First-principles data

- rhombohedral BiSb2Te4 (space group R-3m, #166): RPBE (remark: on (0001)) double layer's capacitance in RPBE 14.4 μF/cm², potential of zero charge in RPBE -0.54 V
- In3Te2 (space group R-3m): RPBE (remark: on (01−15)) double layer's capacitance in RPBE 14.3 μF/cm², potential of zero charge in RPBE -0.52 V
- Pt3Te8 (space group R-3): RPBE (remark: on (10−10)) double layer's capacitance in RPBE 13.6 μF/cm², potential of zero charge in RPBE -0.18 V